First-principles data

1. Mg3RhGa2(001) surface (space group Immm), 7.7 Å slab: PBEsol+DMFT maximum dynamically screened moment of a d shell in the paramagnetic state 0.071 Bohr magnetons, instantaneous d-shell moment (maximum over sites) 1.063 Bohr magnetons, ratio of the quasiparticle effective mass to the band mass 1.041
2. Zr3Co2Zn (space group P4/mmm), neutral Co-on-Zr antisite defect (Co_Zr) (next to 8 Co and 6 Zr), 24-atom supercell: PBEsol+DMFT maximum dynamically screened moment of a d shell in the paramagnetic state 1.456 Bohr magnetons, instantaneous d-shell moment (maximum over sites) 1.833 Bohr magnetons
3. Co5PtAl6 (space group Cmmm), neutral vacant Co site (Va_Co) (site 2 of 3), 36-atom supercell: PBEsol+DMFT maximum dynamically screened moment of a d shell in the paramagnetic state 0.285 Bohr magnetons, instantaneous d-shell moment (maximum over sites) 1.352 Bohr magnetons
4. RhPt2ZnO6 (space group Cmmm), Au substitutional on Pt (Au_Pt), substituted fraction x = 1/6: PBEsol+DMFT maximum dynamically screened moment of a d shell in the paramagnetic state 0.121 Bohr magnetons, instantaneous d-shell moment (maximum over sites) 1.229 Bohr magnetons
5. V7Rh (space group I4/mmm), (100) surface, 4.2 Å film: PBEsol+DMFT maximum dynamically screened moment of a d shell in the paramagnetic state 0.503 Bohr magnetons, instantaneous d-shell moment (maximum over sites) 2.039 Bohr magnetons, ratio of the quasiparticle effective mass to the band mass 1.430
6. La2Rh2In (space group P4/mbm), (100) surface, 3.8 Å film: PBEsol+DMFT maximum dynamically screened moment of a d shell in the paramagnetic state 0.053 Bohr magnetons, instantaneous d-shell moment (maximum over sites) 1.198 Bohr magnetons, ratio of the quasiparticle effective mass to the band mass 1.027
7. Nb12SeS3 (space group Fm-3): PBEsol+DMFT maximum dynamically screened moment of a d shell in the paramagnetic state 0.078 Bohr magnetons, instantaneous d-shell moment (maximum over sites) 1.717 Bohr magnetons, ratio of the quasiparticle effective mass to the band mass 1.087
8. MnFeCoNi (space group I-4m2), neutral Mn-on-Co antisite defect (Mn_Co), 32-atom supercell: PBEsol+DMFT maximum dynamically screened moment of a d shell in the paramagnetic state 1.864 Bohr magnetons, instantaneous d-shell moment (maximum over sites) 2.660 Bohr magnetons
9. BiFeO3 (space group R-3): PBEsol+DMFT maximum dynamically screened moment of a d shell in the paramagnetic state 4.672 Bohr magnetons, instantaneous d-shell moment (maximum over sites) 4.704 Bohr magnetons
10. WMoS4 (space group Cmm2), sheet, 3 layers: PBEsol+DMFT maximum dynamically screened moment of a d shell in the paramagnetic state 0.000 Bohr magnetons, instantaneous d-shell moment (maximum over sites) 1.720 Bohr magnetons
11. MoRuGe (space group P-6m2), (11-20) surface, 8.4 Å film: PBEsol+DMFT maximum dynamically screened moment of a d shell in the paramagnetic state 0.196 Bohr magnetons, instantaneous d-shell moment (maximum over sites) 1.827 Bohr magnetons, ratio of the quasiparticle effective mass to the band mass 1.152
12. orthorhombic MnCoGe: PBEsol+DMFT maximum dynamically screened moment of a d shell in the paramagnetic state 2.972 Bohr magnetons, instantaneous d-shell moment (maximum over sites) 3.253 Bohr magnetons
13. MnRh5In4 (space group P4/mmm), (110) surface, 4.5 Å film: PBEsol+DMFT maximum dynamically screened moment of a d shell in the paramagnetic state 3.961 Bohr magnetons, instantaneous d-shell moment (maximum over sites) 4.066 Bohr magnetons
14. Ni7As2Te (space group I4/mmm), Zn substitutional on Ni (Zn_Ni) (12-fold site), 14.3% Zn doping: PBEsol+DMFT maximum dynamically screened moment of a d shell in the paramagnetic state 0.087 Bohr magnetons, instantaneous d-shell moment (maximum over sites) 0.994 Bohr magnetons
15. PdTl2Cl6 (space group Fm-3m), (111) surface, 11.2 Å film: PBEsol+DMFT maximum dynamically screened moment of a d shell in the paramagnetic state 0.030 Bohr magnetons, instantaneous d-shell moment (maximum over sites) 1.068 Bohr magnetons
16. IrCoAl2(110) surface (space group P4/mmm), 6.2 Å slab: PBEsol+DMFT maximum dynamically screened moment of a d shell in the paramagnetic state 0.371 Bohr magnetons, instantaneous d-shell moment (maximum over sites) 1.421 Bohr magnetons, ratio of the quasiparticle effective mass to the band mass 1.479